Computed values

Formula  Space group  Functional  Heat of formation [eV atom⁻¹]
monoclinic ordered LiSn1.5Ge0.5Te3  No. 12  r2SCAN meta-GGA  -0.42
Ti4Pt5Pd  P4/mmm  r2SCAN meta-GGA  -0.84